Within RPBE on rescaled r²SCAN geometries, the Cu-B pair (Cu on Ru's site and interstitial B) in Ru (P63/mmc, #194) (96-site supercell) (remark: not checked against measurements) is found to have a binding energy of the lowest-energy configuration found (positive = attractive) of 0.177 eV.

The Al-W pair (Al on Cu's site and W on Cu's site) in Cu (Fm-3m, #225) (108-site supercell, 3.55 Å apart, on lattice sites 3.57 Å apart, sharing 4 host neighbours) was studied in PBEsol on rescaled r²SCAN geometries (remark: the same calculation in r2SCAN missed its lab check on indium's pairs in Cu and Ag; may not be converged with the k-mesh), where its pair binding energy (positive when binding is favorable) equals 0.033 eV.